Relaxed structures from a DFT study of Al(N(CH3)2)3 adsorbed on Al-terminated θ-CuAl2(001) precovered with 2.2 acac per nm²

They can include metastable forms and reference structures, such as a clean host or a free molecule. Learned potentials proposed many of the starting structures, and made any amorphous part.

A slab (Al81C26Cu30H46N3O8), relaxed in rev-vdW-DF2 with the first 60 atoms held:
194
Lattice="13.5152 0 0 0 13.5152 0 0 0 32.5" pbc="T T F"
Al 2.275 0.068 6
Al 5.474 0.428 6
Al 13.447 2.275 6
Al 3.131 2.635 6
Al 7.681 2.771 6
Al 10.88 3.131 6
Al 5.338 4.978 6
Al 8.537 5.338 6
Al 13.087 5.474 6
Al 2.771 5.834 6
Al 10.744 7.681 6
Al 0.428 8.041 6
Al 4.978 8.177 6
Al 8.177 8.537 6
Al 2.635 10.384 6
Al 5.834 10.744 6
Al 10.384 10.88 6
Al 0.068 11.24 6
Al 8.041 13.087 6
Al 11.24 13.447 6
Cu 0 0 7.218
Cu 9.461 1.352 7.218
Cu 5.406 2.703 7.218
Cu 1.352 4.055 7.218
Cu 10.812 5.406 7.218
Cu 6.758 6.758 7.218
Cu 2.703 8.109 7.218
Cu 12.164 9.461 7.218
Cu 8.109 10.812 7.218
Cu 4.055 12.164 7.218
Al 3.987 0.924 8.435
Al 7.186 1.284 8.435
Al 11.736 1.419 8.435
Al 1.419 1.779 8.435
Al 9.393 3.627 8.435
Al 12.591 3.987 8.435
Al 3.627 4.122 8.435
Al 6.826 4.482 8.435
Al 1.284 6.33 8.435
Al 4.482 6.69 8.435
Al 9.033 6.826 8.435
Al 12.232 7.186 8.435
Al 6.69 9.033 8.435
Al 9.889 9.393 8.435
Al 0.924 9.529 8.435
Al 4.122 9.889 8.435
Al 12.096 11.736 8.435
Al 1.779 12.096 8.435
Al 6.33 12.232 8.435
Al 9.529 12.591 8.435
Cu 0 0 9.653
Cu 9.461 1.352 9.653
Cu 5.406 2.703 9.653
Cu 1.352 4.055 9.653
Cu 10.812 5.406 9.653
Cu 6.758 6.758 9.653
Cu 2.703 8.109 9.653
Cu 12.164 9.461 9.653
Cu 8.109 10.812 9.653
Cu 4.055 12.164 9.653
Al 2.843 5.834 10.706
Al 10.629 7.675 10.737
Al 2.294 0.091 10.797
Al 5.53 0.442 10.821
Al 3.124 2.618 10.826
Al 10.869 3.129 10.805
Al 5.387 4.975 10.819
Al 8.526 5.339 10.797
Al 0.437 7.989 10.832
Al 2.657 10.407 10.835
Al 10.384 10.896 10.837
Al 0.066 11.258 10.844
Al 11.232 13.427 10.769
Al 13.438 2.3 10.895
Al 7.694 2.795 10.885
Al 13.059 5.408 10.919
Al 4.996 8.208 10.877
Al 8.074 8.544 10.901
Al 5.884 10.802 10.886
Al 8.055 13.078 10.926
Cu 0.054 0.045 12.143
Cu 9.453 1.352 12.113
Cu 5.424 2.769 12.111
Cu 1.345 4.073 12.065
Cu 6.683 6.737 12.108
Cu 4.117 12.216 12.111
Cu 10.801 5.386 12.16
Cu 2.746 8.159 12.158
Cu 12.141 9.452 12.18
Cu 8.143 10.813 12.187
Al 3.618 4.347 12.959
Al 12.339 7.158 12.958
Al 9.816 9.066 12.98
Al 0.98 9.71 13.048
Al 4.302 9.945 13.032
Al 3.94 0.971 13.065
Al 11.755 1.353 13.068
Al 1.602 6.274 13.14
Al 11.964 11.824 13.056
Al 1.86 12.183 13.146
Al 7.188 1.402 13.244
Al 1.432 1.841 13.297
Al 8.789 6.231 13.318
Al 9.477 12.656 13.332
Al 10.117 3.363 13.447
Al 4.53 6.908 13.447
Al 6.76 9.007 13.407
Al 6.35 12.328 13.36
Al 12.832 3.942 13.635
Al 6.298 4.624 13.556
O 8.005 4.827 14.25
O 0.132 6.637 14.21
O 9.136 7.791 14.236
O 0.618 2.771 14.774
C 8.72 3.7 14.905
C 13.238 5.411 15.042
C 7.902 8.414 15.017
O 8.805 12.815 15.008
O 5.023 7.561 15.062
O 6.123 11.917 15.14
C 7.746 2.55 15.159
O 5.751 3.834 15.185
H 9.095 10.231 15.303
H 11.344 6.39 15.52
C 6.441 2.82 15.62
H 8.242 1.727 15.686
H 3.171 2.622 15.733
C 1.275 3.588 15.658
C 0.916 4.89 15.761
C 7.26 7.404 15.894
C 8.591 9.444 15.893
H 4.969 1.303 15.973
C 12.23 5.971 16.028
C 5.931 7.116 15.955
H 9.788 5.127 16.15
C 9.201 4.208 16.262
C 8.756 12.777 16.298
C 2.378 2.947 16.425
C 6.367 12.01 16.401
C 5.717 1.887 16.542
H 1.426 5.52 16.503
H 9.345 8.955 16.539
H 7.855 9.934 16.541
H 12.689 6.78 16.627
H 10.389 0.582 16.721
H 11.895 5.182 16.716
H 4.723 5.503 16.695
H 7.881 6.991 16.701
H 10.804 12.382 16.73
H 9.837 3.454 16.752
H 2.016 2.047 16.95
H 8.343 4.426 16.925
H 6.4 1.19 17.038
H 4.972 10.536 17.046
C 7.582 12.431 16.977
C 10.023 13.103 17.029
C 5.33 6.333 17.088
H 4.336 12.184 17.056
H 2.811 3.648 17.151
H 5.169 2.478 17.29
C 5.231 11.582 17.286
H 4.659 6.989 17.668
H 6.099 5.931 17.761
H 7.627 12.432 18.066
H 9.9 13.078 18.118
H 5.468 11.664 18.354
H 3.839 9.922 19.494
H 6.125 9.257 20.231
H 3.78 12.75 20.438
C 3.517 9.821 20.55
H 3.123 8.791 20.667
H 2.684 10.519 20.717
H 3.781 0.877 21.132
H 2.263 13.462 21.05
C 3.353 13.374 21.236
C 5.721 9.172 21.261
H 5.421 8.113 21.401
N 4.609 10.083 21.471
H 6.543 9.386 21.959
N 3.634 12.809 22.543
Al 4.556 11.296 22.787
H 1.995 0.225 23.522
C 3.093 0.108 23.616
H 3.527 1.129 23.619
H 5.284 8.91 24.199
N 5.444 11.012 24.312
H 3.296 13.168 24.596
H 5.792 13.053 24.722
C 5.709 9.689 24.849
H 6.796 9.494 24.947
C 5.979 12.062 25.159
H 7.074 11.956 25.294
H 5.266 9.563 25.857
H 5.526 12.046 26.172

A slab (Al80C20Cu30H28O8), relaxed in rev-vdW-DF2 with the first 60 atoms held:
166
Lattice="13.5152 0 0 0 13.5152 0 0 0 27.5" pbc="T T F"
Al 2.275 0.068 6
Al 5.474 0.428 6
Al 13.447 2.275 6
Al 3.131 2.635 6
Al 7.681 2.771 6
Al 10.88 3.131 6
Al 5.338 4.978 6
Al 8.537 5.338 6
Al 13.087 5.474 6
Al 2.771 5.834 6
Al 10.744 7.681 6
Al 0.428 8.041 6
Al 4.978 8.177 6
Al 8.177 8.537 6
Al 2.635 10.384 6
Al 5.834 10.744 6
Al 10.384 10.88 6
Al 0.068 11.24 6
Al 8.041 13.087 6
Al 11.24 13.447 6
Cu 0 0 7.218
Cu 9.461 1.352 7.218
Cu 5.406 2.703 7.218
Cu 1.352 4.055 7.218
Cu 10.812 5.406 7.218
Cu 6.758 6.758 7.218
Cu 2.703 8.109 7.218
Cu 12.164 9.461 7.218
Cu 8.109 10.812 7.218
Cu 4.055 12.164 7.218
Al 3.987 0.924 8.435
Al 7.186 1.284 8.435
Al 11.736 1.419 8.435
Al 1.419 1.779 8.435
Al 9.393 3.627 8.435
Al 12.591 3.987 8.435
Al 3.627 4.122 8.435
Al 6.826 4.482 8.435
Al 1.284 6.33 8.435
Al 4.482 6.69 8.435
Al 9.033 6.826 8.435
Al 12.232 7.186 8.435
Al 6.69 9.033 8.435
Al 9.889 9.393 8.435
Al 0.924 9.529 8.435
Al 4.122 9.889 8.435
Al 12.096 11.736 8.435
Al 1.779 12.096 8.435
Al 6.33 12.232 8.435
Al 9.529 12.591 8.435
Cu 0 0 9.653
Cu 9.461 1.352 9.653
Cu 5.406 2.703 9.653
Cu 1.352 4.055 9.653
Cu 10.812 5.406 9.653
Cu 6.758 6.758 9.653
Cu 2.703 8.109 9.653
Cu 12.164 9.461 9.653
Cu 8.109 10.812 9.653
Cu 4.055 12.164 9.653
Al 2.886 5.793 10.68
Al 2.249 0.004 10.841
Al 5.459 0.405 10.848
Al 13.373 2.276 10.848
Al 3.083 2.57 10.76
Al 10.857 3.155 10.819
Al 13.087 5.532 10.822
Al 10.748 7.68 10.794
Al 4.998 8.2 10.83
Al 8.169 8.498 10.801
Al 5.813 10.749 10.821
Al 10.409 10.924 10.773
Al 8.032 13.087 10.824
Al 11.26 13.495 10.812
Al 7.729 2.816 10.853
Al 5.432 4.935 10.92
Al 0.435 8.142 10.917
Al 2.604 10.405 10.902
Al 0.041 11.226 10.903
Al 8.584 5.358 10.958
Cu 5.456 2.694 12.129
Cu 1.228 4.034 12.117
Cu 2.689 8.156 12.07
Cu 12.125 9.48 12.063
Cu 8.076 10.784 12.105
Cu 0.029 13.473 12.13
Cu 9.484 1.307 12.154
Cu 10.877 5.474 12.157
Cu 6.789 6.665 12.173
Cu 3.982 12.168 12.195
Al 1.407 6.317 12.928
Al 3.838 1.129 13.044
Al 3.565 4.141 13.048
Al 4.419 6.623 13.024
Al 9.771 9.23 12.966
Al 9.633 12.381 13.045
Al 7.158 1.117 13.066
Al 6.669 8.971 13.12
Al 4.202 9.863 13.184
Al 6.292 12.159 13.159
Al 1.169 1.894 13.301
Al 9.836 3.443 13.31
Al 6.789 4.339 13.418
Al 8.978 6.731 13.443
Al 11.925 7.412 13.359
Al 11.604 0.478 13.477
Al 12.655 4.362 13.505
Al 1.981 12.835 13.548
Al 12.504 11.263 13.655
Al 1.383 9.29 13.882
O 0.067 6.859 14.059
O 11.44 3.156 14.227
O 8.471 4.166 14.334
O 0.76 10.946 14.373
O 3.086 9.586 14.699
C 11.926 1.924 14.897
O 5.851 4.455 14.945
C 0.3 8.011 15.045
C 8.703 5.486 15.087
C 13.4 2.107 15.235
O 0 4.474 15.168
O 11.742 10.553 15.181
C 1.427 11.951 15.302
H 10.854 5.182 15.475
C 0.444 3.335 15.621
C 12.407 8.245 15.551
C 11.625 9.386 15.746
H 13 12.88 15.732
H 0.306 1.251 15.761
H 2.135 7.087 15.794
H 10.036 1.658 15.944
C 6.262 5.341 15.88
C 7.522 5.835 15.927
C 3.29 10.315 15.87
H 2.46 3.989 15.955
C 9.903 5.31 16.007
H 9.503 9.473 16.052
C 2.528 11.389 16.115
C 11.111 1.744 16.176
C 1.162 7.449 16.173
H 12.085 7.413 16.197
H 5.326 9.717 16.17
H 4.328 6.159 16.318
C 0.354 12.45 16.254
C 1.675 3.415 16.475
H 9.992 6.207 16.637
C 10.418 9.301 16.646
H 11.412 0.822 16.697
H 2.064 2.424 16.742
H 9.753 4.444 16.677
H 0.657 6.611 16.682
H 7.741 6.566 16.711
C 4.378 9.775 16.734
H 11.255 2.595 16.866
C 5.189 5.721 16.854
H 1.363 8.246 16.907
H 13.5 11.619 16.88
H 0.773 13.216 16.923
H 2.731 11.94 17.038
H 4.141 8.749 17.061
H 10.336 8.34 17.166
H 1.43 3.968 17.397
H 4.816 4.822 17.372
H 10.474 10.112 17.389
H 5.549 6.439 17.602
H 4.529 10.407 17.619
